Calculated properties

Calculations on La2FeGaO6 (space group P21/c) with HSE yield a theoretical E_gap of 3.45 eV.